Simulation summary

[WC] Ge1 Hf1 O8 Ti1 Zr1 (space group I4̄), neutral Li in an interstitial position, simulation box of 24 atoms: net spin moment of the cell = 1 μB, largest spin moment on one atom = 0.349 μB
[DFT-LDA] AlIn (space group P4/mmm): density of states within about 0.4 eV of the Fermi level = 0.396 states/eV per atom, energy of mixing from In and Al in the I4/mmm structure = 164.0 meV/atom
[r²SCAN] BaN2 (space group C2/c), (010) surface, 4.4 Å film: surface energy = 0.73 J/m²
[GGA-PBE] As2 Ba1 Hg1 Sr1 (space group P3m1), (112̄0) surface, film thickness 6.9 Å (remark: doubtful: it includes the strain energy of another functional's geometry): surface energy = 0.32 J/m²
[GGA-PBE] SnHfO4 (space group I41md), (110) surface, 7.3 Å film: electron affinity = 5.47 eV
[r²SCAN] B-tantalum pentoxide, (001) surface, film thickness 5.4 Å: surface energy = 1.74 J/m²
[PET-OMAD-S (machine-learned potential)] ordered AgMg₁.₅Zn₀.₅ (space group P6₃/mmc): volume = 18.7 Å³ per atom
[PBE+rVV10L] Al1 La1 O6 Sc1 Y1 (space group I4̄) (remark: doubtful: it includes the strain energy of another functional's geometry): energy of mixing from LaYAl2O6 and LaYSc2O6 in the I-42m structure = -2.135 meV/atom
[MS2] Mo1 N3 W2 (space group P6̄m2): density of states within about 0.4 eV of the Fermi level = 0.507 states/eV per atom
[r²SCAN] ordered Si₀.₅Ge₀.₂₅Sn₀.₂₅ (space group P4̄m2), Si-site Ga, 1/16 substitution: lattice constant a = 4.081 Å, lattice constant c = 5.819 Å, mean distance from the doped site to its 4 nearest neighbours = 2.522 Å, change in volume per atom = 0.287 %
[HSE06@PBE] Al5 Ga1 N6 (space group P31m), (101̄0) surface, film thickness 4.7 Å: calculated band gap = 3.17 eV
[GGA-PBE] Nb1 Si4 W1 (space group C2/m), (100) surface, film thickness 16.0 Å (remark: doubtful: it includes the strain energy of another functional's geometry): surface energy = 2.13 J/m²